DFT results

CuPt4Y2Ge3 (#115) was studied in DFT-HSE06, where its density of states N(E) averaged over approximately E_F ± 0.4 eV equals 0.409 states/eV per atom.

Within DFT-r2SCAN, CuTiZr (#8) is found to have a cell volume per atom of 17.2 Å³ per atom.

Ag on the Zn site (AgZn) in ZnNaRbS2 (#15) (1 of 6 replaced) was studied in DFT-HSE06, where its unit-cell parameter a equals 8.166 angstrom, its b lattice parameter equals 11.80 angstrom, its unit cell dimension c equals 6.605 angstrom, its avg. dopant–NN distance (4 neighbors) equals 2.528 angstrom and its relative change in mean atomic volume equals 1.255 %.

CrMoV2 (#123) was studied in DFT-r2SCAN, where its unit-cell parameter a equals 2.979 angstrom, its unit cell dimension c equals 5.967 angstrom, its density equals 7.835 g/cm³, its avg. NN distance r_NN equals 2.563 angstrom and its separation of the closest pair of atoms equals 2.543 angstrom.

Zn on the As site (ZnAs) (next to 6 Zr) in Zr3HfSb2As2 (#156) (1 of 8 replaced) was studied in DFT-HSE06, where its substitution energy E_sub equals 3.00 eV.

Within HISS, a (001) film of YFe4Sn6 (about 9 Å thick (on the ordered crystal's own axes)) is found to have a density of states N(E) averaged over approximately E_F ± 0.2 eV of 0.235 states/eV per atom, a spin polarization near the Fermi level of 11.45 % and a max. atomic spin moment m_s of 2.970 Bohr magnetons.

Within r2SCAN+rVV10, Hf substituting for V (6-fold site) in V7Ni6 (R-3m) (1 in 28) is found to have a density of states N(E) averaged over approximately E_F ± 0.4 eV of 1.167 states/eV per atom.

InBi4Se7 (P-3m1) was studied in optPBE-vdW (remark: doubtful: the average over energy may be far from the value at the Fermi level itself, and can even change the other way), where its density of states N(E) averaged over approximately E_F ± 0.4 eV equals 0.237 states/eV per atom.

Within DFT-r2SCAN, AlFe5Ti4 (#123) is found to have a unit-cell parameter a of 2.924 angstrom and a unit cell dimension c of 14.54 angstrom.

A (001)-oriented surface of Bi2Ir (#12) (t_film = 11.7 Å) was studied in DFT-HSE06, where its workfunction equals 3.95 eV.

Within DFT-r2SCAN, a (110)-oriented surface of CuPd4 (#139) (t_film = 5.8 Å) is found to have a surface energy of 1.76 J m-2.

A (110)-oriented surface of AlAuTi (#107) (t_film = 10.4 Å) was studied in DFT-HSE06, where its density of states N(E) averaged over approximately E_F ± 0.2 eV equals 0.518 states/eV per atom.